Calculated properties

cubic carbon (space group Fd3̄m), [111] tensile test under a steady hydrostatic tensile preload of 2 GPa, otherwise free to deform, stress and strain zeroed after preloading by r2SCAN => separation of the neighboring carbon atoms pulled apart most under tensile loading to 12.5% strain 1.795 Å, separation of the neighboring carbon atoms pulled apart most under tensile loading to 13.8% strain 1.830 Å, separation of the neighboring carbon atoms pulled apart most under tensile loading to 15% strain 1.902 Å